DFT results

Compound	Symmetry	Case	Method	Remark	Result
Mg2VO4	Fd-3m	Al substituting for Mg, 1 in 8	DFT-PBEsol	-	DOS within ~0.4 eV of EF 0.367 states/eV per atom; spin polarization ratio near the Fermi energy 99.98 %; M_tot per cell 5 Bohr magnetons; maximum spin magnetic moment on a single atom 1.082 Bohr magnetons
TaZr3Hf3N8	No. 166	neutral vacancy on the Hf sublattice (VHf), 30 atoms/cell	vdW-DF3-opt1	-	DOS within ~0.4 eV of EF 0.220 states/eV per atom
Ni3CuY2Ge4	No. 115	Pb replacing Ge (PbGe) (site 2 of 3), 1 out of 12	DFT-HSE06	-	DOS within ~0.4 eV of EF 0.325 states/eV per atom
Ir3Ti2Zr3	No. 193	neutral Ti-on-Ir antisite defect (TiIr), 32 atoms/cell	DFT-HSE06	-	DOS within ~0.4 eV of EF 0.789 states/eV per atom
AgPd3	No. 65	neutral Ag-on-Pd antisite defect (AgPd) (next to 2 Ag and 10 Pd), 32 atoms/cell	DFT-PBEsol	-	DOS within ~0.4 eV of EF 1.065 states/eV per atom
Hf2Ti2Al3	Cmmm	-	DFT-HSE06	-	DOS within ~0.4 eV of EF 0.396 states/eV per atom
Ti5P3	No. 193	neutral vacancy on the Ti sublattice (VTi) (5-fold site), 32 atoms/cell	DFT-HSE06	-	DOS within ~0.4 eV of EF 0.501 states/eV per atom
Hf3BaN4	No. 194	P replacing N (PN) (3-fold site), 1 out of 24	DFT-PBEsol	-	DOS within ~0.4 eV of EF 0.260 states/eV per atom
ordered PtSe1.6Te0.4	No. 156	Sb replacing Se (SbSe) (site 5 of 8), 1 out of 24	r2SCAN+D3(BJ)+SOC	-	DOS within ~0.4 eV of EF 0.275 states/eV per atom
CoNbSi	No. 189	-	optB88-vdW	-	DOS within ~0.4 eV of EF 0.872 states/eV per atom
In3PtTi12	No. 123	neutral vacancy on the Ti sublattice (VTi) (site 4 of 5), 32 atoms/cell	HISS	-	DOS within ~0.4 eV of EF 0.786 states/eV per atom
Ga5Ni	No. 140	Mn replacing Ni (MnNi), 1 out of 4	DFT-PBEsol	doubtful	DOS within ~0.4 eV of EF 0.408 states/eV per atom
Au5Ta	No. 38	-	DFT (LDA)	-	DOS within ~0.4 eV of EF 0.513 states/eV per atom
LaRh3B2	P6/mmm	-	BEEF-vdW	-	DOS within ~0.4 eV of EF 0.461 states/eV per atom
WNiP	P-62m	-	DFT-PBEsol	-	DOS within ~0.4 eV of EF 0.587 states/eV per atom
Ga7CuBa2	No. 99	-	DFT-HSE06	doubtful	DOS within ~0.4 eV of EF 0.296 states/eV per atom
NiAl2O4	I41/amd	-	DFT-PBEsol	-	DOS within ~0.4 eV of EF 0.431 states/eV per atom; spin polarization ratio near the Fermi energy -99.96 %; maximum spin magnetic moment on a single atom 1.531 Bohr magnetons
Zr4O	No. 148	C replacing O (CO) (site 1 of 2), 1 out of 6	vdW-DF2	-	DOS within ~0.4 eV of EF 0.795 states/eV per atom
NiPdPtFe	No. 119	neutral Fe-on-Ni antisite defect (FeNi), 32 atoms/cell	r2SCAN+rVV10	-	DOS within ~0.4 eV of EF 0.707 states/eV per atom; spin polarization ratio near the Fermi energy -61.28 %; M_tot per cell 41.39 Bohr magnetons; maximum spin magnetic moment on a single atom 3.439 Bohr magnetons
Pd3Sr2	No. 15	Ca replacing Sr (CaSr), 1 out of 12	DFT-HSE06	-	DOS within ~0.4 eV of EF 0.217 states/eV per atom
IrNb2Ta	No. 131	neutral vacancy on the Ta sublattice (VTa), 32 atoms/cell	DFT-r2SCAN	-	DOS within ~0.4 eV of EF 0.666 states/eV per atom
AgGa7	Fm-3m	-	r2SCAN+SOC	doubtful	DOS within ~0.4 eV of EF 0.368 states/eV per atom
ordered Hf0.25Zr0.75P	No. 221	As replacing P (AsP) (next to 2 Hf and 4 Zr), 1 out of 16	DFT-HSE06	-	DOS within ~0.4 eV of EF 0.367 states/eV per atom
Sn4IrLi	No. 69	Au replacing Li (AuLi), 1 out of 4	SOGGA	-	DOS within ~0.4 eV of EF 0.277 states/eV per atom